Q: What does r2SCAN+rVV10 give for Th13O14Te12 [P-3m1]?
A: The shear modulus μ is 24 GPa and the Young's modulus E is 61 GPa.

Q: What does HSE06 give for orthorhombic Cs4Zn3F10 [Cmce, no. 64]?
A: The calculated E_g is 7.16 eV.

Task: estimate the r2SCAN+U result for monoclinic Cs2CuV2O8 [P2_1, no. 4].
Answer: volume per atom 19.0 Å³/atom

Task: estimate the r2SCAN result for the hR24-tungsten triboride(10-11) surface [R-3m, no. 166].
Answer: WF 6.00 eV